DFT results

trigonal MnGaIO6 (P-31c) / r²SCAN / n-type DOS effective mass: 0.43 m_0 / effective density of states in the conduction band at room temperature: 7.2e+18 per cm³ / CB1–CB2 separation within the CBM spin channel: 0.91 eV / effective mass of a hole (m*_h): 20 m_0 / hole density-of-states effective mass: 24 m_0 / N_v at room temperature: 2.9e+21 per cm³